{"compound": "C", "space_group": "Fd-3m", "system": "(111) surface, 4.1 Å film, hydrogen-capped", "method": "GGA-PBEsol", "ionisation energy [eV]": 3.9}
{"compound": "AlCl3", "system": "Cd atom occupying an Al lattice site (Cd_Al) in a sheet, substitution level 1/8", "method": "DFT-LDA", "work function [eV]": 7.9}
{"compound": "MgZn2O3", "space_group": "Cm", "system": "neutral O vacancy (site 4 of 6), 36-atom cell, from the pure elements", "method": "GGA-PBE", "E_form [eV]": 3.7}
{"compound": "SnGe5Si2", "space_group": "P3m1", "system": "Tl substituting for Sn, 1 in 4", "method": "GGA-PBE", "energy of substitution [eV]": 0.7}